Simulation summary

crystal; space group; system; theory; F adsorption energy (r2SCAN) [eV]
cubic Ti3ON3; I-43m; (100) surface; DFT-r2SCAN; -1.49
rhombohedral GaAl12; R-3; slab: large; DFT-r2SCAN; -1.49
Rh3Au2Al4; I4/mmm; (001) surface, slab: large; DFT-r2SCAN; 0.72
tetragonal Fe6CoAu2; I4/mmm; (001) surface, slab: large; DFT-r2SCAN; 0.56